DFT results

ScMn6Ge6 in P6/mmm, (20-21) surface
functional: r2SCAN
surface energy γ: 1.51 J/m2

Cu2HgSiTeS3 in Cm, (001) facet
functional: r2SCAN
remark: perhaps lowered by a distortion
surface energy γ: 0.58 J/m2